{"compound": "cluster of 5 Ir atoms on TiN(111) where the next N layer is replaced in full by NH", "system": "lowest flat-lying form", "method": "r2SCAN+rVV10", "remark": "a lower flat form between the capping groups may have been missed; an idealized termination", "shortest Ir-Ir bond length in the cluster [Å]": 2.31, "d_min to surface H [Å]": 2.02, "Q_Bader of the cluster [e]": -0.69, "cluster-projected net spin moment, Hirshfeld scheme [μB]": 4.9, "cluster/support interaction energy with the isolated cluster kept at its adsorbed geometry (positive for attraction) [eV]": 2.62}
{"compound": "amorphous Al2O3 with 7.2 OH per nm²", "system": "reaction W(CO)6 → W(CO)5* + CO, 1.11 nm² cell", "method": "r2SCAN+rVV10", "remark": "one patch of a glass that a learned potential made; other bonds change too; the slab has a lower form", "d_TS(W–O) of the bond formed in the reaction [Å]": 2.59, "d_TS(W–C) of the bond cleaved in the reaction [Å]": 2.64, "lower bound on the imaginary frequency of the transition state [cm-1]": 124, "zero-point energy correction to the transition-state energy relative to the separated reactants [eV]": 0.00}
{"compound": "SiH2Cl(a) → SiH2(a) + Cl(a) on the Ir(111) facet", "method": "harmonic transition-state theory on r2SCAN+rVV10//rev-vdW-DF2", "remark": "the same calculation in rev-vdW-DF2 missed its lab check on barriers; further bonds break past the saddle", "log₁₀ of the forward rate constant k_f (s⁻¹) at 200 °C": 9.2, "log₁₀ of the forward rate constant k_f (s⁻¹) at 300 °C": 9.8, "log₁₀ of the forward rate constant k_f (s⁻¹) at 400 °C": 10.2, "log10 of the backward rate constant in site⁻¹ s⁻¹ at 300 °C and unit coverages": 6.4}
{"compound": "aqueous conversion of [Pb(NO3)(H2O)4]⁺ (roughly square pyramidal, singlet, ligand bound by 1 O) to [Pb(NO3)(H2O)4]⁺ (pentagonal pyramidal, singlet, ligand bound by 2 O)", "system": "ligand, in any protonation state: nitrate", "method": "PBE0-D3(BJ)/SMD//B3LYP-D4 with no outer waters", "remark": "not checked against measurements", "standard Gibbs free energy change at 25 °C [kJ/mol]": -7.7}